Simulation summary

formula & system & theory & remark & energy relative to the polar form [meV per 8-atom cell] \\
\hline
monolayer NbOI2 in the NbOI2-type structure & at +2% strain along the metal-oxygen chain axis with the other axis held, in a form with the cell's two metals shifted opposite ways, on the polar form's lattice & DFT-LDA & not checked against measurements & 2.70 \\
monolayer NbOBr2 in the NbOI2 structure & at +4% strain along the metal-oxygen chain axis with the other axis held, in a form with no polar shift, on the polar form's lattice & r2SCAN meta-GGA & not checked against measurements & 412.80 \\